Simulation summary

FeNi3S4 (space group P-43m) (+3% biaxial strain in the (001) plane, other dimensions held) was studied in LDA, where its magnetization M equals 0.09 Bohr magnetons per atom.
ScHfAu4Si2 (space group Amm2) was studied in r2SCAN, where its theoretical density equals 12.71 g/cm3, its nearest-neighbor distance averaged over all atoms equals 2.606 Å, its a equals 6.986 Å, its length of lattice vector b equals 4.027 Å, its c-axis length equals 9.914 Å and its avg. NN distance at the Au site (3 neighbors) equals 2.578 Å.
Within LDA, SrSnS3 (space group Pm-3m) is found to have a cell volume per atom of 24.0 Å³/atom.
PbCdTe2 (space group No. 160) was studied in r2SCAN, where its formation energy per atom equals -0.40 eV/atom.